We ran PBEsol on r2SCAN geometries on dissolved Li in VN [P-6m2] (rich limits set by the pure elements or spontaneous vacancies, ignoring other compounds) (remark: the same calculation in r2SCAN missed its lab check; this route is in doubt) and found that its equilibrium activation energy Q for diffusion via V vacancies in the V-rich limit, measured from its lowest-energy site is 6.54 eV and its activation energy for V-vacancy-mediated diffusion at equilibrium under N-rich conditions, referenced to the most stable site is 3.78 eV.